Simulation summary

Sn2GeSi (R3m) (-1.2% uniaxial strain along [11-20]) was studied in PBE, where its cell length a equals 4.312 angstrom, its c-axis length equals 21.67 angstrom, its ρ equals 4.868 g/cm³, its ⟨dNN⟩ equals 2.609 angstrom, its distance from germanium to the closest atom in its first coordination shell equals 2.569 angstrom and its maximum distance from Ge to its first-shell neighbors equals 2.685 angstrom. Within PBEsol, Mg2LaTaN4 (I-4m2) is found to have a CBM effective mass of 0.23 mₑ.